Within LAK ΔSCF on r2SCAN geometries, the O atom (of those within 4 Å) whose 1s level changes most at an O vacancy (charge +2) in a-In-Ga-O (cation ratio In:Ga = 1:1) (remark: not checked against measurements; a learned potential made the glass; some sites include a lasting rearrangement of the glass) is found to have a 1σ spread of the O 1s core-level binding-energy shift over 16 sites of 0.58 eV.

Within r2SCAN ΔSCF, a hydroxyl's O at interstitial H (charge +1) in a-In-Zn-O (cation ratio In:Zn = 1:5) (remark: a learned potential made the glass; most sites include a lasting rearrangement of the glass) is found to have a 1σ spread of the O 1s core-level binding-energy shift over 8 sites of 0.41 eV.

The O atom (of those within 4 Å) whose 1s level changes most at an O vacancy (charge +2) in a-InGaZnO4 (cooling rate 3 K/ps) was studied in HSE06 ΔSCF on r2SCAN geometries (remark: not checked against measurements; a learned potential made the glass; some sites aren't minima in HSE06; some sites include a lasting rearrangement of the glass), where its 1σ spread of the O 1s core-level binding-energy shift over 28 sites equals 0.35 eV.

A hydroxyl's O at interstitial H (charge +1) in amorphous In-Ga-Zn oxide (In:Ga:Zn = 1:2:1) was studied in HSE06 ΔSCF on r2SCAN geometries (remark: a learned potential made the glass; some sites include a lasting rearrangement of the glass), where its 1σ spread of the O 1s core-level binding-energy shift over 15 sites equals 0.47 eV.

Within LAK ΔSCF on r2SCAN geometries, the O atom (of those within 4 Å) whose 1s level changes most at an O vacancy (charge +2) in a-Ga-Zn-O (cation ratio Ga:Zn = 2:1) (remark: not checked against measurements; a learned potential made the glass; some sites include a lasting rearrangement of the glass) is found to have a 1σ spread of the O 1s core-level binding-energy shift over 6 sites of 0.39 eV.

The O atom (of those within 4 Å) whose 1s level changes most at an O vacancy (charge +2) in a-In-Ga-O (cation ratio In:Ga = 1:2) was studied in LAK ΔSCF on r2SCAN geometries (remark: not checked against measurements; a learned potential made the glass; some sites include a lasting rearrangement of the glass), where its 1σ spread of the O 1s core-level binding-energy shift over 8 sites equals 0.53 eV.

Within HSE06 ΔSCF on r2SCAN geometries, a hydroxyl's O at interstitial H (charge -1; with two electrons trapped on metals) in amorphous In-Ga oxide (In:Ga = 3:1) (remark: a learned potential made the glass; most sites may ionize in a larger cell; some sites aren't minima in HSE06; some sites include a lasting rearrangement of the glass; most sites are probably less stable than at charge +1) is found to have a 1σ spread of the O 1s core-level binding-energy shift over 15 sites of 0.47 eV.

The O atom (of those within 4 Å) whose 1s level changes most at an O vacancy holding one H (charge -1; with two electrons trapped on metals) in amorphous oxide with a metal composition of In:Ga:Zn = 1:3:2 was studied in LAK ΔSCF on r2SCAN geometries (remark: not checked against measurements; a learned potential made the glass; some sites may ionize in a larger cell; some sites aren't minima in HSE06; some sites include a lasting rearrangement of the glass; most sites are probably less stable than at charge +1), where its 1σ spread of the O 1s core-level binding-energy shift over 17 sites equals 0.48 eV.

Within HSE06 ΔSCF on r2SCAN geometries, the O atom (of those within 4 Å) whose 1s level changes most at an O vacancy (charge +2) in amorphous oxide with a metal composition of In:Ga:Zn = 1:1:4 (remark: not checked against measurements; a learned potential made the glass; some sites include a lasting rearrangement of the glass) is found to have a 1σ spread of the O 1s core-level binding-energy shift over 16 sites of 0.47 eV.

Within HSE06 ΔSCF on r2SCAN geometries, a hydroxyl's O at interstitial H (charge +1) in amorphous Ga-Zn oxide (Ga:Zn = 1:1) (remark: a learned potential made the glass; some sites include a lasting rearrangement of the glass) is found to have a 1σ spread of the O 1s core-level binding-energy shift over 7 sites of 0.43 eV.

The O atom (of those within 4 Å) whose 1s level changes most at an O vacancy holding one H (charge -1; with two electrons trapped on metals) in amorphous oxide with a metal composition of In:Ga:Zn = 2:1:1 was studied in HSE06 ΔSCF on r2SCAN geometries (remark: not checked against measurements; a learned potential made the glass; most sites may ionize in a larger cell; some sites aren't minima in HSE06; some sites include a lasting rearrangement of the glass; most sites are probably less stable than at charge +1), where its 1σ spread of the O 1s core-level binding-energy shift over 17 sites equals 0.51 eV.

Within r2SCAN ΔSCF, the O atom (of those within 4 Å) whose 1s level changes most at interstitial H (charge -1) in amorphous oxide with a metal composition of In:Ga:Zn = 3:1:2 (remark: not checked against measurements; a learned potential made the glass; some sites aren't minima in HSE06; some sites include a lasting rearrangement of the glass; most sites probably have a lower form) is found to have a 1σ spread of the O 1s core-level binding-energy shift over 22 sites of 0.32 eV.